HSE06 at r2SCAN's lattice gives the S–vacancy complex (S_As–V_Ga) in cubic GaAs (charge state 0, C_3v symmetry) (remark: the ground state's spin is unsure; another spin is lower in r2SCAN) a mean distance from S to 3 Ga neighbours (for the defect's S, 64-site cell, one k-point) of 2.378 Å.

rev-vdW-DF2 predicts that the loss of one O atom from adsorbed N2O to the Rh(111) surface, leaving N2* and O*, at a CO precoverage of 9.9 per nm² (1.01 nm² of surface per periodic cell) (remark: not checked against measurements) has a reaction energy (each species adsorbed separately) of -1.74 eV.